At the r²SCAN level, Be2Ta3Si in No. 63 shows a crystallographic density D_x of 11.97 g cm⁻³, a formation energy ΔE_cp relative to the most competing phases of -11 meV atom⁻¹, a cohesive energy (E_coh) of 6.53 eV atom⁻¹ and a DOS(E_F) of 0.32 per eV per atom.

According to LDA, MoOs2Ir2 in R-3m has a modulus of elasticity in shear of 212 GPa and an elastic modulus of 538 GPa.

At the r²SCAN level, the (10-1) AlY2Si surface in No. 11 shows a surface energy of 0.9 J m⁻².

According to r2SCAN+rVV10, 2H-AlAuO2 has a modulus of elasticity in shear of 78 GPa and an elastic modulus of 206 GPa.

At the r²SCAN level, HfP2S6 in No. 146 shows a barrier height for layer gliding of 0.64 meV Å⁻² and an interlayer sliding barrier (at the harder gap if there are two) of 0.64 meV Å⁻².

At the r²SCAN level, CoTc3 in No. 25 shows a modulus of elasticity in shear of 139 GPa and an elastic modulus of 359 GPa.

At the r²SCAN level, Zr2La2O5Se2 in No. 139 shows a bulk modulus of 112 GPa.

At the r²SCAN level, CaGd4Bi4O13 in C2/m shows a bulk modulus of 46 GPa.

At the r2SCAN+rVV10 level, In3Cd2Cu2LiSe8 in No. 25 shows a volume per atom of 26 Å3/atom.

According to r²SCAN, HfScN in No. 160 (remark: the magnetic order is undecided) has a total magnetic moment per atom of 0.0 Bohr magnetons per atom.

At the r²SCAN level, Mg4Ca5Ge4 in No. 87 shows a crystallographic density D_x of 3.07 g cm⁻³, a formation energy ΔE_cp relative to the most competing phases of 59 meV atom⁻¹, a cohesive energy (E_coh) of 3.09 eV atom⁻¹ and a DOS(E_F) of 0.17 per eV per atom.

At the r²SCAN level, Mo2ReIr2B3 in R3m shows an E_form of -0.1 eV atom⁻¹.